DFT results

[r2SCAN meta-GGA] TaRu7 (Fm-3m, no. 225): density of states within about 0.2 eV of the Fermi energy = 0.940 states/eV per atom
[GGA-PBEsol] MoRuGe (P-6m2, no. 187): density of states within about 0.2 eV of the Fermi energy = 0.358 states/eV per atom, mean magnitude of the group velocity on the Fermi surface = 5.376 10⁵ m/s, isotropic shear modulus μ (Hill approximation) = 101.5 GPa, E_Hill = 268.8 GPa, C11 = 448.8 GPa, C12 = 272.7 GPa